Calculated properties

monoclinic Ca6Se4S in No. 5 was studied in DFT-PBEsol, where its polycrystalline shear wave velocity equals 3.024 km/s and its ΘD (elastic) equals 334.3 K. Within MS-PBEl, rhombohedral Ga4SSe3Te2 in No. 160 is found to have an average DOS within approximately ±0.2 eV of the Fermi level of 0.259 states/eV per atom. tetragonal Ba2AlTaO6 in No. 123 was studied in hybrid DFT (HSE06), where its theoretical minimum vertical band gap equals 2.603 eV. Ba2SeS2 in Cmc21 was studied in MS1, where its enthalpy of formation equals -1.75 eV atom⁻¹. rhombohedral KRhSe2 in No. 160 was studied in rev-vdW-DF2, where its enthalpy of formation equals -0.68 eV atom⁻¹. FrRbLuInI6 in F-43m was studied in DFT (r2SCAN), where its enthalpy of formation equals -1.55 eV atom⁻¹. Ni3Sn-type Ni3In was studied in vdW-DF, where its net magnetization equals 0.00 μ_B/atom. monoclinic SrGeP2O8 in No. 12 (-0.5% uniaxial strain along [010]) was studied in DFT-PBEsol, where its energy difference ΔE with respect to the unstrained lattice equals 0.210 meV atom⁻¹ and its σ (uniaxial, tension positive) equals -1.105 GPa. monoclinic CoPtAl2 in No. 4 was studied in DFT (LDA) (remark: doubtful: it includes the strain energy of another functional's geometry), where its energy of mixing ΔE_mix (reference states: PtAl and CoAl, both in space group P213) equals 38.06 meV atom⁻¹. orthorhombic Zr4SiGe in No. 74 was studied in PET-OMat-S (machine-learned potential) (remark: without LO-TO splitting), where its maximum zone-center phonon frequency (no LO-TO splitting) equals 310 cm⁻¹. Within GFN1-xTB (tight binding), trigonal GeBi4Te7 in No. 164 (-0.8% uniaxial strain along [11-20]) is found to have a lowest optical phonon frequency at Γ (imaginary shown as negative) of -153.2 cm⁻¹. monoclinic Fr2Li3I5 in No. 12 was studied in PET-MAD-S 1.6+D3(BJ) (machine-learned potential), where its bulk modulus K equals 13 GPa. rhombohedral Al2PAs in No. 160 (+2.25% biaxial strain in the (0001) plane) was studied in SCAN, where its V/N equals 22.4 A^3/atom. Within SevenNet-l3i5+D3(BJ) (machine-learned potential), trigonal HfP2O6F2 in No. 164 is found to have an enthalpy of formation of -2.81 eV atom⁻¹. Within DFT (r2SCAN), α-BaHfP2O8 is found to have a theoretical energy gap of 5.62 eV. orthorhombic KLiO in No. 64 (+2.25% shear strain between [100] and [010]) was studied in DFT (r2SCAN), where its lowest optical phonon frequency at Γ (imaginary shown as negative) equals 31.77 cm⁻¹, its average electronic part of the relative permittivity equals 2.836 and its polarization-averaged long-wavelength refractive index equals 1.684.